CCSD(T)//ωB97X-D3(BJ) gives dissociative electron capture by gaseous C2F3Cl to give CFClCF⁻ and atomic fluorine (parent molecule: chlorotrifluoroethylene) (remark: not checked against measurements) a reaction threshold energy from thermochemistry at 0 K of 2.86 eV. B2GP-PLYP-D3(BJ)//ωB97X-D3(BJ) predicts that the TaH2⁺ + H + 2e⁻ channel in electron ionization of gaseous TaH3 (remark: not checked against measurements) has a reaction threshold energy from thermochemistry at 0 K of 10.45 eV. ωB97M-V//ωB97X-D3(BJ) gives the gas-phase dissociative ionization e⁻ + InH2Ph → InH2 + Ph⁺ + 2 e⁻ (remark: not checked against measurements) a reaction threshold energy from thermochemistry at 0 K of 11.30 eV. PBE0-D3(BJ)//ωB97X-D3(BJ) predicts that dissociative electron capture by gaseous SOF3 to give SOF2⁻ and atomic fluorine (remark: not checked against measurements) has a reaction threshold energy from thermochemistry at 0 K of -0.11 eV. ωB97M-V//ωB97X-D3(BJ) gives the gas-phase dissociative ionization e⁻ + SiF2(OMe) → SiF2 + OCH3⁺ (rearranged) + 2 e⁻ (remark: not checked against measurements) a reaction threshold energy from thermochemistry at 0 K of 9.79 eV. PBE0-D3(BJ)//ωB97X-D3(BJ) gives the gas-phase dissociative ionization e⁻ + FeO(OH)2 → FeO(OH) + OH⁺ + 2 e⁻ (remark: not checked against measurements; the double hybrid and the other functionals disagree; a ground state's spin is unsure) a reaction threshold energy from thermochemistry at 0 K of 15.77 eV. PBE0-D3(BJ)//ωB97X-D3(BJ) predicts that dissociative electron capture by gaseous MoO2F to give MoOF⁻ and atomic oxygen (remark: not checked against measurements) has a reaction threshold energy from thermochemistry at 0 K of 4.92 eV. ωB97M-V//ωB97X-D3(BJ) gives the gas-phase dissociative ionization e⁻ + Nb(NEt2)3 → Nb(NEt2)2⁺ (rearranged) + NEt2 + 2 e⁻ (remark: not checked against measurements) a reaction threshold energy from thermochemistry at 0 K of 8.78 eV. B2GP-PLYP-D3(BJ)//ωB97X-D3(BJ) predicts that the gas-phase dissociative ionization e⁻ + HfCl3(OPh) → HfCl2(OPh)⁺ + Cl + 2 e⁻ (remark: not checked against measurements) has a reaction threshold energy from thermochemistry at 0 K of 12.40 eV. ωB97M-V//ωB97X-D3(BJ) predicts that the capture of a free electron by vapor-phase MgI(NH2) with dissociation to MgI⁻ + NH2 (remark: not checked against measurements) has a reaction threshold energy from thermochemistry at 0 K of 1.76 eV. CCSD(T)//ωB97X-D3(BJ) gives the gas-phase dissociative ionization e⁻ + ZrMe2 → ZrMe + CH3⁺ + 2 e⁻ (remark: not checked against measurements; a ground state's spin is unsure; spin-contaminated) a reaction threshold energy from thermochemistry at 0 K of 12.65 eV. CCSD(T)//ωB97X-D3(BJ) gives the gas-phase dissociative ionization e⁻ + WF2Cl2 → WF2Cl + Cl⁺ + 2 e⁻ (remark: not checked against measurements) a reaction threshold energy from thermochemistry at 0 K of 16.52 eV. ωB97M-V//ωB97X-D3(BJ) gives the gas-phase dissociative ionization e⁻ + Ru(acac)(CO)2 → Ru(acac)(CO)⁺ + CO + 2 e⁻ (acac: acetylacetonato) (remark: not checked against measurements; far from the other functionals) a reaction threshold energy from thermochemistry at 0 K of 9.22 eV. r²SCAN-D4//ωB97X-D3(BJ) predicts that the gas-phase dissociative ionization e⁻ + Se(SiMe3)F → Se(SiMe3) + F⁺ + 2 e⁻ (remark: not checked against measurements) has a reaction threshold energy from thermochemistry at 0 K of 20.83 eV. PBE0-D3(BJ)//ωB97X-D3(BJ) predicts that the gas-phase electron-impact dissociative ionization GeH2(C2H4) + e⁻ → H⁺ + GeH(C2H4) + 2e⁻ (remark: not checked against measurements) has a reaction threshold energy from thermochemistry at 0 K of 16.40 eV. CCSD(T)//ωB97X-D3(BJ) gives the gas-phase dissociative ionization e⁻ + InEt → In⁺ + C2H5 + 2 e⁻ (remark: not checked against measurements) a reaction threshold energy from thermochemistry at 0 K of 7.71 eV. B2GP-PLYP-D3(BJ)//ωB97X-D3(BJ) gives the PbCl3⁺ + Cl + 2e⁻ channel in electron ionization of gaseous PbCl4 (remark: not checked against measurements) a reaction threshold energy from thermochemistry at 0 K of 11.74 eV. PBE0-D3(BJ)//ωB97X-D3(BJ) gives the gas-phase dissociative ionization e⁻ + Ir(Me-amd)(CO)2 → Ir(Me-amd)(CO) + CO⁺ + 2 e⁻ (Me-amd: N,N'-dimethylacetamidinato) (remark: not checked against measurements) a reaction threshold energy from thermochemistry at 0 K of 16.98 eV. r²SCAN-D4//ωB97X-D3(BJ) gives the gas-phase ion-pair formation e⁻ + BEt2Cl → BEtCl⁺ + C2H5⁻ + e⁻ (remark: not checked against measurements) a reaction threshold energy from thermochemistry at 0 K of 11.08 eV. ωB97M-V//ωB97X-D3(BJ) gives the gas-phase ion-pair formation e⁻ + SnH3(NiPr2) → SnH2(NiPr2)⁺ + H⁻ + e⁻ (remark: not checked against measurements) a reaction threshold energy from thermochemistry at 0 K of 8.62 eV. r²SCAN-D4//ωB97X-D3(BJ) gives the gas-phase dissociative ionization e⁻ + BCl2Br → BClBr + Cl⁺ + 2 e⁻ (remark: not checked against measurements) a reaction threshold energy from thermochemistry at 0 K of 17.94 eV. B2GP-PLYP-D3(BJ)//ωB97X-D3(BJ) gives the gas-phase dissociative ionization e⁻ + Al(NH2)2 → Al(NH2)⁺ + NH2 + 2 e⁻ (remark: not checked against measurements) a reaction threshold energy from thermochemistry at 0 K of 11.00 eV. r²SCAN-D4//ωB97X-D3(BJ) gives the electron-induced dipolar dissociation of gaseous RuCl4 into Cl⁻ and RuCl3⁺ (remark: not checked against measurements; a ground state's spin is unsure) a reaction threshold energy from thermochemistry at 0 K of 8.29 eV. PBE0-D3(BJ)//ωB97X-D3(BJ) gives the capture of a free electron by vapor-phase RhH(CO) with dissociation to RhH⁻ + CO (remark: not checked against measurements) a reaction threshold energy from thermochemistry at 0 K of 1.30 eV. r²SCAN-D4//ωB97X-D3(BJ) predicts that the gas-phase dissociative electron attachment e⁻ + B(iPr)Cl2 → BCl2 + iPr⁻ (remark: not checked against measurements) has a reaction threshold energy from thermochemistry at 0 K of 4.22 eV. B2GP-PLYP-D3(BJ)//ωB97X-D3(BJ) predicts that the BCl⁺ + Cl + 2e⁻ channel in electron ionization of gaseous BCl2 (remark: not checked against measurements) has a reaction threshold energy from thermochemistry at 0 K of 13.26 eV. PBE0-D3(BJ)//ωB97X-D3(BJ) predicts that the gas-phase dissociative ionization e⁻ + Ti(allyl)Cl3 → TiCl3⁺ + allyl + 2 e⁻ (remark: not checked against measurements) has a reaction threshold energy from thermochemistry at 0 K of 10.70 eV. ωB97M-V//ωB97X-D3(BJ) gives the capture of a free electron by vapor-phase TaF5(AsH3) with dissociation to TaF5⁻ + AsH3 (remark: not checked against measurements) a reaction threshold energy from thermochemistry at 0 K of -0.75 eV. r²SCAN-D4//ωB97X-D3(BJ) gives the gas-phase electron-impact dissociative ionization TaO2I + e⁻ → O⁺ + TaOI + 2e⁻ (remark: not checked against measurements; a ground state's spin is unsure) a reaction threshold energy from thermochemistry at 0 K of 20.77 eV. CCSD(T)//ωB97X-D3(BJ) gives the gas-phase dissociative ionization e⁻ + SiH2Ph → SiH2⁺ + Ph + 2 e⁻ (remark: not checked against measurements) a reaction threshold energy from thermochemistry at 0 K of 12.35 eV. CCSD(T)//ωB97X-D3(BJ) gives the electron-induced dipolar dissociation of gaseous BBr2I into I⁻ and BBr2⁺ (remark: not checked against measurements) a reaction threshold energy from thermochemistry at 0 K of 7.51 eV. B2GP-PLYP-D3(BJ)//ωB97X-D3(BJ) gives the gas-phase dissociative electron attachment e⁻ + NEtMe → CH3CH2NCH2 + H⁻ (parent molecule: ethylmethylaminyl radical) (remark: not checked against measurements) a reaction threshold energy from thermochemistry at 0 K of 0.90 eV.